Calculated properties

- bare TiN(100) surface, surface Ti atom (bonded to 5 N, and to O of the adsorbate; level with the adsorbate-free surface's top heavy atom; one of 2 alike) beside reacted BuPO3H2 (split into C4H10O3P (on Ti) and H (on Ti)), θ = 0.56 nm⁻²: r²SCAN+rVV10 (remark: other products may be lower) d$_{min}$(Ti–N) 2.12 angstrom, length of the longest titanium–nitrogen bond 2.15 angstrom, Ti–O bond length to the adsorbate 2.02 angstrom